DFT results

Q: What does r2SCAN+rVV10 with HSE06 band edges give for Al(111) bonded to anatase-structured TiO<sub>2</sub>(101)?
A: The electron barrier height is 0.06 eV.

Task: estimate the r2SCAN result for crystalline Zr3Pb on amorphous ZrO2 (remark: a learned potential made the glass).
Answer: Φ<sub>m</sub> of the separated electrode 3.545 eV and unrelaxed interfacial separation energy per unit area 3.973 J m-2

Task: estimate the r2SCAN with HSE06 band edges result for HfO<sub>2</sub> with a V<sub>3</sub>Ir overlayer (remark: a learned potential made the glass; doubtful).
Answer: hole barrier height 3.927 eV

Q: What does a dielectric-dependent hybrid + spin-orbit coupling give for the interface of β-Al<sub>0.5</sub>Ga<sub>1.5</sub>O<sub>3</sub> with β-Al<sub>1.5</sub>In<sub>0.5</sub>O<sub>3</sub> on β-AlGaO<sub>3</sub>(001) (remark: this method failed a lab check: barrier for holes)?
A: The ΔE<sub>v</sub> (β-Al<sub>0.5</sub>Ga<sub>1.5</sub>O<sub>3</sub> relative to β-Al<sub>1.5</sub>In<sub>0.5</sub>O<sub>3</sub>) is 0.195 eV.

Q: What does HSE06 give for a film of tetragonal InGaP<sub>2</sub>(001) [zincblende (100)] on chalcopyrite MgGeP<sub>2</sub>(001) (remark: not checked against measurements)?
A: The ΔE<sub>v</sub> (InGaP<sub>2</sub> relative to MgGeP<sub>2</sub>) is 0.25 eV and the ΔE<sub>c</sub> (InGaP<sub>2</sub> relative to MgGeP<sub>2</sub>) is -0.03 eV.

Task: estimate the dielectric-dependent PBE0 result for Ti<sub>0.6</sub>Be<sub>0.4</sub>O<sub>1.37</sub>N<sub>0.15</sub>/GaN (remark: a learned potential made the glass).
Answer: calculated electronic band gap of the insulating layer 4.344 eV

Task: estimate the r2SCAN with HSE06 band edges result for a ScRe<sub>2</sub> contact on H-terminated diamond(111) (remark: this method failed its lab check).
Answer: electron barrier height 3.30 eV and hole barrier height 2.00 eV

Task: estimate the r2SCAN with HSE06 band edges result for Pb on N-terminated diamond(001) (remark: this method failed its lab check).
Answer: electron barrier height 3.42 eV and hole barrier height 1.88 eV

Q: What does r2SCAN with HSE06 band edges give for a HfSi<sub>2</sub> contact on N-terminated diamond(001) (remark: this method failed its lab check)?
A: The electron barrier height is 2.75 eV and the hole barrier height is 2.55 eV.

Q: What does r2SCAN+rVV10 with HSE06 band edges give for Cmcm Hf3AlN(001) on Fm-3m MgS(100) (remark: this method failed a lab check: a barrier's change between two metals on one substrate)?
A: The electron barrier height is 0.50 eV and the hole barrier height is 3.34 eV.

Q: What does r2SCAN with HSE06 band edges give for a TiIr contact on ZnS(110) (remark: this method failed its lab check)?
A: The electron barrier height is 1.39 eV and the hole barrier height is 1.96 eV.

Q: What does r2SCAN+rVV10 give for a cubic AlP(100)/tetragonal SnO(001) stack?
A: The interfacial work of separation is 0.76 J m-2, the closest atomic contact across the interface is 2.83 Å and the interface dipole (ID) is 1.26 eV.

Task: estimate the r2SCAN result for Al<sub>2</sub>O<sub>3</sub> with a crystalline Ir<sub>3</sub>Ru overlayer (remark: a learned potential made the glass; this method failed its lab check).
Answer: gate electrode EWF 5.283 eV

Q: What does r2SCAN with HSE06 band edges give for HfSiO<sub>4</sub> with a crystalline Hf<sub>3</sub>Ti overlayer, interfacial oxygen 7 nm⁻² (remark: a learned potential made the glass; doubtful)?
A: The hole barrier height is 4.858 eV.

Task: estimate the r2SCAN+rVV10 result for a tetragonal HfSiS(001)/hexagonal Hf<sub>5</sub>Si<sub>3</sub>(10-10) stack.
Answer: interfacial work of separation 2.44 J m-2, closest atomic contact across the interface 2.42 Å and ΔΦ (HfSiS relative to Hf<sub>5</sub>Si<sub>3</sub>) 0.98 eV

Task: estimate the r2SCAN+rVV10 result for Ir(111) on Ti-ended TiB2(0001) (aluminium diboride structure).
Answer: interfacial work of separation 6.49 J m-2, work of adhesion (limited to the metal's work of cohesion) 5.81 J m-2, Young contact angle θ<sub>Y</sub> 0 ° and vertical distance across the interface 2.23 Å